DFT results

With transition-state theory on optB88-vdW//r²SCAN+rVV10, we obtain for the reaction Mo(cht)(CO)3 → Mo(cht)(CO)2* + CO (Mo(cht)(CO)3 = tricarbonyl(cycloheptatriene)molybdenum) at a full inhibitor layer of acetylacetone (enol) (bound by Hacac + OH* → C5H7O2* + H2O; 3.6 per nm²), less one molecule per cell, on amorphous Al2O3 with 7.2×10¹⁴ OH/cm² (cell footprint 1.11 nm², gas pressure set to 10 Pa) (remark: not checked against measurements; a lower path may exist; an unconfirmed saddle; one patch of a glass that a learned potential made; the slab has a lower form; with estimated vibrations) an Arrhenius activation energy for reaction from the adsorbed state (250 °C) of 2.78 eV, a log10 of the surface reaction rate constant relative to the adsorbed state, k in s⁻¹, T = 250 °C of -14.9, a common logarithm of the rate coefficient for the reverse process (per second) at 250 °C of 10.3 and a log10 of the reactive sticking probability at 250 °C of -25.3.
Calculations on the reaction [C5H7O2]* + Mo(cht)(CO)3 → [C5H7O2]Mo(cht)(CO)2* + CO (Mo(cht)(CO)3 = tricarbonyl(cycloheptatriene)molybdenum) at a full inhibitor layer of acetylacetone (enol) (bound by Hacac + NH2* → C5H7O2* + NH3; 3.4 per nm²), less one molecule per cell, on amorphous Si3N4 with 4.3 NH2 and 4.3 NH per nm² (1.16 nm² cell, gas at 10 Pa) with transition-state theory on optB88-vdW//r²SCAN+rVV10 (remark: not checked against measurements; an unconfirmed saddle; its edge-sharing tetrahedra may be unusually reactive; one patch of a glass that a learned potential made; the slab has a lower form; with estimated vibrations) yield an Arrhenius activation energy for reaction from the adsorbed state (250 °C) of 1.56 eV, a log10 of the surface reaction rate constant relative to the adsorbed state, k in s⁻¹, T = 250 °C of -1.7, a common logarithm of the rate coefficient for the reverse process (per second) at 250 °C of 8.5 and a log10 of the reactive sticking probability at 250 °C of -10.6.
Calculations on the reaction Ru(tmm)(CO)3 → Ru(tmm)(CO)2* + CO (Ru(tmm)(CO)3 = tricarbonyl(trimethylenemethane)ruthenium) at a full inhibitor layer of trimethoxy(propyl)silane (bound by Si(nPr)(OMe)3 + H* → SiC5H13O2* + CH4O; 2.8 per nm²), less one molecule per cell, on amorphous SiO2 with 4.1×10¹⁴ OH/cm² (cell footprint 1.45 nm², gas pressure set to 10 Pa) with transition-state theory on optB88-vdW//r²SCAN+rVV10 (remark: not checked against measurements; an unconfirmed saddle; one patch of a glass that a learned potential made; the slab has a lower form; with estimated vibrations) yield an Arrhenius activation energy for reaction from the adsorbed state (250 °C) of 1.80 eV, a log10 of the surface reaction rate constant relative to the adsorbed state, k in s⁻¹, T = 250 °C of -5.4, a common logarithm of the rate coefficient for the reverse process (per second) at 250 °C of 9.6 and a log10 of the reactive sticking probability at 250 °C of -13.6.
Calculations on the reaction MoCl5 → MoCl4* + Cl* at a full inhibitor layer of pyridine (bound by pyridine → C5H4N* + ½ H2; 4.5 per nm²) on pristine TiN(100) (cell footprint 1.78 nm², gas pressure set to 10 Pa) with transition-state theory on rev-vdW-DF2//r²SCAN+rVV10 (remark: not checked against measurements; each molecule is taken to wait as the bound ion; from a constrained structure, not a true saddle; its electronic state is in doubt; the adsorbed precursor is ionized, so this holds only at about one per cell; the top may be a constrained point on the way into the layer; with estimated vibrations) yield an Arrhenius activation energy for reaction from the adsorbed state (400 °C) of 0.74 eV, a log10 of the surface reaction rate constant relative to the adsorbed state, k in s⁻¹, T = 400 °C of 5.8 and a log10 of the forward rate per site in s⁻¹ at 400 °C, ignoring the reverse reaction of 4.1.
With transition-state theory on r²SCAN+rVV10, we obtain for the reaction Mo(CO)6 → Mo(CO)5* + CO* at a full inhibitor layer of ethanethiol (bound by EtSH → C2H5S* + ½ H2; 6.1 per nm²) on clean W(110) (cell footprint 1.48 nm², gas pressure set to 10 Pa) (remark: not checked against measurements; the inhibitors move aside, over an unknown barrier; with estimated vibrations) an Arrhenius activation energy for reaction from the adsorbed state (250 °C) of 2.27 eV, a log10 of the forward prefactor in s⁻¹ at 250 °C, with the adsorbed state as the initial state of 10.0, a log10 of the surface reaction rate constant relative to the adsorbed state, k in s⁻¹, T = 250 °C of -11.9, a common logarithm of the rate coefficient for the reverse process (per second) at 250 °C of -6.7 and a log10 of the reactive sticking probability at 250 °C of -25.9.
With transition-state theory on rev-vdW-DF2//r²SCAN+rVV10, we obtain for the reaction HfI4 → HfI3* + I* at a full inhibitor layer of acetic acid (bound by AcOH → C2H3O2* + ½ H2; 7.6 per nm²), less one molecule per cell, on bare Ru(0001) (1.57 nm² cell, gas at 10 Pa) (remark: not checked against measurements; from a constrained structure, not a true saddle; the top may be a constrained point on the way into the layer; with estimated vibrations) an Arrhenius activation energy for reaction from the adsorbed state (250 °C) of 0.76 eV, a log10 of the surface reaction rate constant relative to the adsorbed state, k in s⁻¹, T = 250 °C of 6.1, a common logarithm of the rate coefficient for the reverse process (per second) at 250 °C of -7.3 and a log10 of the reactive sticking probability at 250 °C of -8.9.